Ga4Te7Cl2 (P2/m) / r2SCAN+rVV10 / density-of-states mass of the electrons: 0.78 mₑ / electron mass in the lightest direction: 0.12 mₑ / electron mass in the heaviest direction: 7.77 mₑ / electrons' distance to the next band at their edge: 0.47 eV / density-of-states mass of the holes: 2.13 mₑ / hole mass in the lightest direction: 0.25 mₑ
CsAu (caesium auride) (Fm-3m, #225) / hybrid DFT (HSE06) / calculated least direct gap: 2.64 eV / density: 5.29 g/cm³ / energy above competing phases: 12 meV/atom [experimental value: CsAu (CsCl type, Pm-3m): density 7.065 g/cm³]
La5 Sn3 (I4/mcm, #140) / DFT (r2SCAN) / density: 6.53 g/cm³ / energy above competing phases: -10 meV/atom / cohesive energy: 4.51 eV/atom / states at Fermi level: 0.83 per eV per atom
Br2 Ga1 H2 P1 (C2221, #20) / DFT (r2SCAN) / energy of formation: -0.54 eV per atom